Simulation summary

r²SCAN with semicore states gives an O atom (bonded to 1 In, 1 Ga and 2 Zn at 1.88 to 2.19 Å) in amorphous InGaZnO_x (In/Ga/Zn molar ratio 5/1/6) (defect-free quenched configuration #2) (remark: such values missed their lab check; a learned potential made the glass; the sign means little, as η is near 1) a ¹⁷O quadrupole coupling constant (C_Q) of -2.93 MHz. DFT-r2SCAN predicts that an O atom (bonded to 2 In and 2 Ga; 3.36 Å from the defect) at interstitial H (charge +1; as a hydroxyl; nearest metals Ga at 2.4 Å, In at 2.6 Å, In at 2.8 Å, Zn at 2.9 Å and Ga at 3.1 Å) in a-InGaZnO4 model prepared by cooling at 270 K/ps (remark: such values missed their lab check; a learned potential made the glass) has a ¹⁷O quadrupole coupling constant (C_Q) of -2.85 MHz and an asymmetry parameter η of the electric field gradient tensor of 0.83. DFT-r2SCAN gives an O atom (bonded to 1 Ga and 2 Zn; 1.59 Å from the defect) at interstitial H (charge -1; as a hydroxyl; nearest metals Zn at 2.2 Å, Ga at 2.3 Å, Zn at 2.5 Å, Zn at 2.6 Å and Zn at 2.7 Å) in Ga-Zn-O in the amorphous phase (Ga:Zn at. ratio 1:5) (remark: such values missed their lab check; a learned potential made the glass; metals trap two of the electrons, and in HSE06 such forms are almost never as stable as charge +1; includes a lasting rearrangement of the glass) a ¹⁷O quadrupole coupling constant (C_Q) of 4.32 MHz and an asymmetry parameter η of the electric field gradient tensor of 0.58. LAK on r²SCAN geometries predicts that an O atom (bonded to 1 In, 1 Ga and 2 Zn; 2.56 Å from the defect) at an O vacancy (charge 0; the missing O was bonded to 1 In and 2 Ga; nearest metals Ga at 1.4 Å, Ga at 1.7 Å, In at 2.3 Å, Ga at 3.5 Å and Zn at 3.6 Å) in amorphous In-Ga-Zn oxide (In:Ga:Zn = 2:3:1) (remark: such values missed their lab check; a learned potential made the glass) has a ¹⁷O quadrupole coupling constant (C_Q) of 3.13 MHz. HSE06 on r²SCAN geometries gives an O atom (bonded to 1 In and 3 Zn; 3.22 Å from the defect) at an O vacancy holding one H (charge -1; as H on metal; the missing O was bonded to 3 In; nearest metals In at 2.1 Å, In at 2.1 Å, In at 2.3 Å, In at 3.5 Å and Zn at 3.5 Å) in amorphous In-Zn oxide (In:Zn = 1:5) (remark: such values missed their lab check; a learned potential made the glass; it may ionize in a larger cell; metals trap two of the electrons, and in HSE06 such forms are almost never as stable as charge +1) a ¹⁷O quadrupole coupling constant (C_Q) of 2.86 MHz. HSE06 on r²SCAN geometries predicts that an O atom (bonded to 1 In and 2 Ga; 3.85 Å from the defect) at interstitial H (charge +1; as a hydroxyl; nearest metals Ga at 2.3 Å, Zn at 2.4 Å, Ga at 2.5 Å, Zn at 2.7 Å and Ga at 2.9 Å) in amorphous InGaZnO_x (In/Ga/Zn molar ratio 1/2/1) (remark: such values missed their lab check; a learned potential made the glass) has a ¹⁷O quadrupole coupling constant (C_Q) of 5.09 MHz. DFT-r2SCAN gives an O atom (bonded to 1 In, 1 Ga and 2 Zn at 1.86 to 2.13 Å) in amorphous In-Ga-Zn oxide (In:Ga:Zn = 4:2:3) (defect-free, quenched sample 6) (remark: such values missed their lab check; a learned potential made the glass; the sign means little, as η is near 1) a ¹⁷O quadrupole coupling constant (C_Q) of 2.51 MHz and an asymmetry parameter η of the electric field gradient tensor of 0.96. LAK on r²SCAN geometries predicts that an O atom (bonded to 2 Ga and 2 Zn at 1.92 to 2.04 Å) in Ga-Zn-O in the amorphous phase (Ga:Zn at. ratio 1:1) (defect-free quenched configuration #2) (remark: such values missed their lab check; a learned potential made the glass) has a ¹⁷O quadrupole coupling constant (C_Q) of 2.85 MHz. LAK on r²SCAN geometries gives an O atom (bonded to 2 In and 2 Zn at 1.92 to 2.31 Å) in amorphous InGaZnO_x (In/Ga/Zn molar ratio 5/1/3) (defect-free quenched configuration #3) (remark: such values missed their lab check; a learned potential made the glass; the sign means little, as η is near 1) a ¹⁷O quadrupole coupling constant (C_Q) of -2.83 MHz. LAK on r²SCAN geometries predicts that an O atom (bonded to 2 In and 1 Zn; 3.03 Å from the defect) at an O vacancy (charge 0; the missing O was bonded to 2 In and 1 Ga; nearest metals In at 2.0 Å, In at 2.4 Å, Ga at 2.6 Å, Zn at 3.1 Å and In at 3.8 Å) in amorphous In-Ga-Zn oxide (In:Ga:Zn = 1:1:2) (remark: such values missed their lab check; a learned potential made the glass) has a ¹⁷O quadrupole coupling constant (C_Q) of 5.66 MHz. HSE06 on r²SCAN geometries gives an O atom (bonded to 3 Ga; 3.03 Å from the defect) at an O vacancy (charge +2; the missing O was bonded to 1 In and 2 Ga; nearest metals Ga at 1.7 Å, Ga at 1.8 Å, In at 2.1 Å, Ga at 3.0 Å and Ga at 3.2 Å) in In-Ga-O in the amorphous phase (In:Ga at. ratio 1:1) (remark: such values missed their lab check; a learned potential made the glass) a ¹⁷O quadrupole coupling constant (C_Q) of 5.84 MHz. HSE06 on r²SCAN geometries predicts that an O atom (bonded to 1 In and 2 Ga; 3.27 Å from the defect) at interstitial H (charge -1; as H on metal; nearest metals Ga at 1.6 Å, In at 1.9 Å, Ga at 2.7 Å, Zn at 3.1 Å and Ga at 3.2 Å) in amorphous In-Ga-Zn oxide (In:Ga:Zn = 2:2:1) (remark: such values missed their lab check; a learned potential made the glass; usually not the lowest form at this charge; the sign means little, as η is near 1) has a ¹⁷O quadrupole coupling constant (C_Q) of 4.77 MHz. DFT-r2SCAN predicts that an O atom (bonded to 3 In and 1 Zn; 2.90 Å from the defect) at interstitial H (charge -1; as H on metal; nearest metals Zn at 1.7 Å, In at 2.0 Å, Zn at 2.7 Å, In at 2.8 Å and In at 3.2 Å) in In-Zn-O in the amorphous phase (In:Zn at. ratio 2:1) (remark: such values missed their lab check; a learned potential made the glass; usually not the lowest form at this charge; the sign means little, as η is near 1) has a ¹⁷O quadrupole coupling constant (C_Q) of -1.88 MHz and an asymmetry parameter η of the electric field gradient tensor of 0.94. LAK on r²SCAN geometries predicts that an O atom (bonded to 1 Ga and 2 Zn; to 1 Ga and 3 Zn without the defect; 3.01 Å from the defect) at an O vacancy (charge +2; the missing O was bonded to 2 In, 1 Ga and 1 Zn; nearest metals In at 2.4 Å, In at 2.5 Å, Zn at 2.6 Å, Ga at 2.8 Å and Zn at 2.9 Å) in amorphous In-Ga-Zn oxide (In:Ga:Zn = 2:1:3) (remark: such values missed their lab check; a learned potential made the glass) has a ¹⁷O quadrupole coupling constant (C_Q) of 3.57 MHz. LAK on r²SCAN geometries predicts that an O atom (neighbours Ga at 1.87 Å (which has 4 O), Ga at 1.95 Å (4 O), Ga at 2.14 Å (5 O), Ga at 2.30 Å (6 O); 3.93 Å from the defect) at an O vacancy holding one H (charge +1; as H on metal; the missing O was bonded to 1 In and 2 Ga; nearest metals Ga at 1.9 Å, In at 2.5 Å, Ga at 2.9 Å, Ga at 2.9 Å and Ga at 3.3 Å) in amorphous In-Ga-Zn oxide (In:Ga:Zn = 1:4:1) (remark: such values missed their lab check; a learned potential made the glass) has a ¹⁷O quadrupole coupling constant (C_Q) of 4.07 MHz and an asymmetry parameter η of the electric field gradient tensor of 0.79. LAK on r²SCAN geometries gives an O atom (bonded to 2 In and 2 Ga at 2.00 to 2.17 Å) in In-Ga-O in the amorphous phase (In:Ga at. ratio 2:1) (defect-free quenched configuration #2) (remark: such values missed their lab check; a learned potential made the glass) a ¹⁷O quadrupole coupling constant (C_Q) of 2.43 MHz. DFT-r2SCAN predicts that an O atom (bonded to 3 In; 3.36 Å from the defect) at an O vacancy holding one H (charge -1; as H on metal; the missing O was bonded to 3 In and 1 Zn; nearest metals In at 1.7 Å, In at 2.0 Å, In at 2.3 Å, In at 3.5 Å and In at 3.9 Å) in amorphous InGaZnO_x (In/Ga/Zn molar ratio 10/1/1) (remark: such values missed their lab check; a learned potential made the glass; it may ionize in a larger cell; metals trap two of the electrons, and in HSE06 such forms are almost never as stable as charge +1) has a ¹⁷O quadrupole coupling constant (C_Q) of 5.87 MHz and an asymmetry parameter η of the electric field gradient tensor of 0.39. DFT-r2SCAN predicts that an O atom (bonded to 3 In and 1 Zn; 3.52 Å from the defect) at an O vacancy (charge 0; the missing O was bonded to 1 In, 1 Ga and 1 Zn; nearest metals Zn at 1.7 Å, In at 1.8 Å, Ga at 2.4 Å, Zn at 2.9 Å and In at 3.2 Å) in amorphous In-Ga-Zn oxide (In:Ga:Zn = 2:1:2) (remark: such values missed their lab check; a learned potential made the glass) has a ¹⁷O quadrupole coupling constant (C_Q) of -2.02 MHz and an asymmetry parameter η of the electric field gradient tensor of 0.48. r²SCAN with semicore states predicts that an O atom (bonded to 1 In, 1 Ga and 2 Zn at 1.87 to 2.24 Å) (the higher in coupling of 2 such) in amorphous InGaZnO_x (In/Ga/Zn molar ratio 1/3/6) (defect-free quenched configuration #3) (remark: such values missed their lab check; a learned potential made the glass) has a ¹⁷O quadrupole coupling constant (C_Q) of 2.81 MHz. LAK on r²SCAN geometries gives an O atom (bonded to 1 In, 2 Ga and 1 Zn; to 1 In, 1 Ga and 1 Zn without the defect; 3.65 Å from the defect) at an O vacancy (charge +2; the missing O was bonded to 3 Ga; nearest metals Ga at 1.7 Å, Ga at 1.9 Å, Zn at 3.1 Å, Zn at 3.3 Å and Ga at 3.4 Å) in amorphous InGaZnO_x (In/Ga/Zn molar ratio 1/3/2) (remark: such values missed their lab check; a learned potential made the glass; includes a lasting rearrangement of the glass) a ¹⁷O quadrupole coupling constant (C_Q) of 4.06 MHz. r²SCAN with semicore states gives an O atom (bonded to 2 In and 2 Zn at 1.93 to 2.24 Å) in In-Zn-O in the amorphous phase (In:Zn at. ratio 1:3) (defect-free quenched configuration #3) (remark: such values missed their lab check; a learned potential made the glass) a ¹⁷O quadrupole coupling constant (C_Q) of 1.57 MHz. LAK on r²SCAN geometries predicts that an O atom (bonded to 2 Ga and 2 Zn at 1.92 to 2.24 Å) in Ga-Zn-O in the amorphous phase (Ga:Zn at. ratio 1:2) (defect-free quenched configuration #1) (remark: such values missed their lab check; a learned potential made the glass) has a ¹⁷O quadrupole coupling constant (C_Q) of -3.02 MHz. DFT-r2SCAN gives an O atom (bonded to 3 In and 1 Ga; 1.86 Å from the defect) at an O vacancy (charge +2; the missing O was bonded to 2 In and 1 Ga; nearest metals Ga at 1.9 Å, In at 2.2 Å, In at 2.2 Å, In at 3.4 Å and In at 3.8 Å) in amorphous InGaZnO_x (In/Ga/Zn molar ratio 3/1/1) (remark: such values missed their lab check; a learned potential made the glass; includes a lasting rearrangement of the glass) a ¹⁷O quadrupole coupling constant (C_Q) of 3.18 MHz and an asymmetry parameter η of the electric field gradient tensor of 0.20. LAK on r²SCAN geometries gives an O atom (bonded to 1 In and 2 Ga at 1.80 to 2.20 Å) in amorphous In-Ga-Zn oxide (In:Ga:Zn = 2:1:1) (defect-free, quenched sample 5) (remark: such values missed their lab check; a learned potential made the glass) a ¹⁷O quadrupole coupling constant (C_Q) of 4.72 MHz.